Simulation summary

| formula | system | functional | theoretical band gap [eV] |
|---|---|---|---|
| double perovskite K₂LiAlH₆ | (001)-plane biaxial strain: +0.8% | HSE06 hybrid DFT | 3.48 |